formula	system	method	remark	result
amorphous InGaZnO4 of low density (4.75 g/cm³)	Ga atom (bonded to 4 O; 2.46 Å from the defect) at interstitial H (charge +1; as a hydroxyl; nearest metals Zn at 2.4 Å, Ga at 2.5 Å, Zn at 2.7 Å, Zn at 3.3 Å and Zn at 3.3 Å)	r²SCAN	such values missed their lab check; a learned potential made the glass; includes a lasting rearrangement of the glass	C_Q (e²qQ/h) of ⁷¹Ga 20.4 MHz; electric field gradient asymmetry parameter 0.67
amorphous InGaZnO_x (In/Ga/Zn molar ratio 1/3/6)	Ga atom (bonded to 4 O; 3.98 Å from the defect) at an O vacancy (charge 0; the missing O was bonded to 1 Ga and 3 Zn; nearest metals Zn at 2.1 Å, Zn at 2.1 Å, Zn at 2.5 Å, Ga at 2.6 Å and Ga at 3.1 Å)	HSE06 on r²SCAN geometries	such values missed their lab check; a learned potential made the glass	C_Q (e²qQ/h) of ⁷¹Ga -15.4 MHz
amorphous Ga₂O₃	Ga atom (bonded to 5 O; 2.46 Å from the defect) at an O vacancy (charge +2; the missing O was bonded to 3 Ga; nearest metals Ga at 2.4 Å, Ga at 2.5 Å, Ga at 2.6 Å, Ga at 3.5 Å and Ga at 3.5 Å)	HSE06 on r²SCAN geometries	such values missed their lab check; a learned potential made the glass; includes a lasting rearrangement of the glass	C_Q (e²qQ/h) of ⁷¹Ga 23.5 MHz
amorphous InGaZnO_x (In/Ga/Zn molar ratio 1/2/1)	Ga atom (bonded to 4 O at 1.80 to 1.86 Å), quenched, defect-free, sample ID 2	r²SCAN	such values missed their lab check; a learned potential made the glass	C_Q (e²qQ/h) of ⁷¹Ga -12.3 MHz; electric field gradient asymmetry parameter 0.85
amorphous ternary oxide containing indium and gallium in a mole ratio of 2 to 1	Ga atom (bonded to 4 O; 3.02 Å from the defect) at interstitial H (charge +1; as a hydroxyl; nearest metals Ga at 2.4 Å, In at 2.7 Å, Ga at 2.8 Å, Ga at 3.0 Å and In at 3.2 Å)	HSE06 on r²SCAN geometries	such values missed their lab check; a learned potential made the glass	C_Q (e²qQ/h) of ⁷¹Ga 10.4 MHz
amorphous In-Ga-Zn oxide (In:Ga:Zn = 1:3:2)	Ga atom (with a share of the trapped electrons; neighbours O at 1.87, 1.88 and 1.97 Å; nearest metal Ga at 2.47 Å; 1.71 Å from the defect) at an O vacancy (charge 0; the missing O was bonded to 3 Ga; nearest metals Ga at 1.4 Å, Ga at 1.7 Å, Ga at 2.1 Å, Ga at 3.5 Å and Ga at 3.5 Å)	r²SCAN	such values missed their lab check; a learned potential made the glass; the sign means little, as η is near 1	C_Q (e²qQ/h) of ⁷¹Ga -24.7 MHz; electric field gradient asymmetry parameter 0.97
amorphous ternary oxide containing gallium and zinc in a mole ratio of 5 to 1	Ga atom (bonded to 4 O; 3.54 Å from the defect) at an O vacancy (charge +2; the missing O was bonded to 3 Ga; nearest metals Ga at 2.3 Å, Ga at 2.3 Å, Ga at 2.6 Å, Ga at 2.8 Å and Ga at 3.5 Å)	LAK on r²SCAN geometries	such values missed their lab check; a learned potential made the glass	C_Q (e²qQ/h) of ⁷¹Ga -15.9 MHz
amorphous InGaZnO_x (In/Ga/Zn molar ratio 2/2/1)	Ga atom (bonded to 4 O; 3.24 Å from the defect) at interstitial H (charge -1; as H on metal; nearest metals In at 1.9 Å, In at 2.0 Å, In at 2.2 Å, Zn at 2.9 Å and Ga at 3.2 Å)	r²SCAN	such values missed their lab check; a learned potential made the glass; usually not the lowest form at this charge	C_Q (e²qQ/h) of ⁷¹Ga 16.2 MHz; electric field gradient asymmetry parameter 0.20
amorphous InGaZnO_x (In/Ga/Zn molar ratio 4/2/3)	Ga atom (bonded to 4 O; 3.24 Å from the defect) at interstitial H (charge +1; as a hydroxyl; nearest metals Zn at 2.5 Å, In at 2.6 Å, In at 2.9 Å, In at 3.1 Å and Ga at 3.2 Å)	LAK on r²SCAN geometries	such values missed their lab check; a learned potential made the glass	C_Q (e²qQ/h) of ⁷¹Ga 16.1 MHz
amorphous Ga-Zn oxide (Ga:Zn = 1:1)	Ga atom (bonded to 4 O; 3.89 Å from the defect) at an O vacancy (charge +2; the missing O was bonded to 2 Ga and 1 Zn; nearest metals Ga at 1.9 Å, Ga at 2.0 Å, Zn at 2.2 Å, Zn at 3.1 Å and Ga at 3.2 Å)	HSE06 on r²SCAN geometries	such values missed their lab check; a learned potential made the glass	C_Q (e²qQ/h) of ⁷¹Ga 12.8 MHz
amorphous InGaZnO_x (In/Ga/Zn molar ratio 2/1/1)	Ga atom (bonded to 4 O; 3.15 Å from the defect) at an O vacancy (charge 0; the missing O was bonded to 1 In, 1 Ga and 1 Zn; nearest metals Ga at 1.5 Å, In at 1.7 Å, Zn at 2.0 Å, Ga at 3.1 Å and Zn at 3.5 Å)	LAK on r²SCAN geometries	such values missed their lab check; a learned potential made the glass	C_Q (e²qQ/h) of ⁷¹Ga -16.2 MHz
amorphous InGaZnO_x (In/Ga/Zn molar ratio 3/2/1)	Ga atom (bonded to 4 O; 2.96 Å from the defect) at interstitial H (charge -1; as H on metal; nearest metals In at 1.9 Å, In at 2.0 Å, Ga at 2.8 Å, Ga at 3.0 Å and In at 3.5 Å)	HSE06 on r²SCAN geometries	such values missed their lab check; a learned potential made the glass; the structure isn't a minimum in HSE06; usually not the lowest form at this charge	C_Q (e²qQ/h) of ⁷¹Ga -25.8 MHz
amorphous ternary oxide containing indium and gallium in a mole ratio of 1 to 5	Ga atom (bonded to 4 O; 3.78 Å from the defect) at an O vacancy holding one H (charge -1; as H on metal; the missing O was bonded to 3 Ga; nearest metals Ga at 1.6 Å, In at 1.8 Å, Ga at 2.1 Å, Ga at 3.1 Å and Ga at 3.4 Å)	LAK on r²SCAN geometries	such values missed their lab check; a learned potential made the glass; metals trap two of the electrons, and in HSE06 such forms are almost never as stable as charge +1	C_Q (e²qQ/h) of ⁷¹Ga -16.9 MHz
amorphous ternary oxide containing gallium and zinc in a mole ratio of 1 to 2	Ga atom (bonded to 4 O at 1.83 to 1.89 Å), quenched, defect-free, sample ID 1	LAK on r²SCAN geometries	such values missed their lab check; a learned potential made the glass	C_Q (e²qQ/h) of ⁷¹Ga 16.5 MHz
amorphous ternary oxide containing indium and gallium in a mole ratio of 1 to 2	Ga atom (bonded to 4 O at 1.83 to 1.89 Å) (the lower in coupling of 2 such), quenched, defect-free, sample ID 1	r²SCAN with semicore states	such values missed their lab check; a learned potential made the glass	C_Q (e²qQ/h) of ⁷¹Ga 16.9 MHz
amorphous ternary oxide containing indium and gallium in a mole ratio of 3 to 1	Ga atom (bonded to 5 O; 3.44 Å from the defect) at an O vacancy (charge +2; the missing O was bonded to 1 In and 2 Ga; nearest metals Ga at 2.1 Å, In at 2.3 Å, Ga at 2.8 Å, In at 3.4 Å and Ga at 3.4 Å)	LAK on r²SCAN geometries	such values missed their lab check; a learned potential made the glass; includes a lasting rearrangement of the glass	C_Q (e²qQ/h) of ⁷¹Ga 14.8 MHz
amorphous In-Ga-Zn oxide (In:Ga:Zn = 1:1:2)	Ga atom (bonded to 4 O; 3.27 Å from the defect) at interstitial H (charge -1; as H on metal; nearest metals Zn at 1.7 Å, In at 1.9 Å, Zn at 3.2 Å, Ga at 3.3 Å and Ga at 3.3 Å)	r²SCAN	such values missed their lab check; a learned potential made the glass; usually not the lowest form at this charge	C_Q (e²qQ/h) of ⁷¹Ga -8.1 MHz; electric field gradient asymmetry parameter 0.52
amorphous ternary oxide containing gallium and zinc in a mole ratio of 2 to 1	Ga atom (bonded to 4 O; to 5 O without the defect; 3.13 Å from the defect) at an O vacancy (charge +2; the missing O was bonded to 2 Ga and 1 Zn; nearest metals Zn at 2.6 Å, Ga at 2.9 Å, Ga at 3.0 Å, Ga at 3.1 Å and Ga at 3.2 Å)	HSE06 on r²SCAN geometries	such values missed their lab check; a learned potential made the glass	C_Q (e²qQ/h) of ⁷¹Ga -22.1 MHz
amorphous In-Ga-Zn oxide (In:Ga:Zn = 1:1:4)	Ga atom (neighbours O at 1.83, 1.86, 1.87 and 1.90 Å; nearest metal In at 3.08 Å; 2.41 Å from the defect) at interstitial H (charge +1; as a hydroxyl; nearest metals Ga at 2.4 Å, Zn at 2.6 Å, In at 2.6 Å, Ga at 3.1 Å and Ga at 3.5 Å)	HSE06 on r²SCAN geometries	such values missed their lab check; a learned potential made the glass; the sign means little, as η is near 1	C_Q (e²qQ/h) of ⁷¹Ga -16.6 MHz; electric field gradient asymmetry parameter 0.95
amorphous InGaZnO_x (In/Ga/Zn molar ratio 1/4/1)	Ga atom (bonded to 4 O; 3.53 Å from the defect) at an O vacancy holding two H (charge 0; as two H on metals; the missing O was bonded to 3 Ga; nearest metals Ga at 1.8 Å, Ga at 2.0 Å, Ga at 2.4 Å, Ga at 2.8 Å and Zn at 3.2 Å)	LAK on r²SCAN geometries	such values missed their lab check; a learned potential made the glass	C_Q (e²qQ/h) of ⁷¹Ga 24.1 MHz